Simulation summary

[HSE06+D3(BJ)] I (No. 139), at 4 gigapascals: density of states within about 0.2 eV of the Fermi energy = 0.346 states/eV per atom, average Fermi velocity = 16.88 10⁵ m/s
[WC] SrCuSeF (No. 129): orientationally averaged effective hole mass (harmonic average) = 0.609 m_0